[PET-MAD-S 1.6+D3(BJ) (machine-learned potential)] trigonal TiO2 (#152), +1% uniaxial deformation along [11-20]: strain energy per atom = 0.239 meV per atom, σ (uniaxial, tension positive) = 0.406 GPa
[PET-MAD-S 1.6 (machine-learned potential)] monoclinic ZrTaWSi6 (#3), [010] axis strained by +1.5%, remaining dimensions unchanged: strain energy per atom = 3.604 meV per atom, σ (uniaxial, tension positive) = 5.222 GPa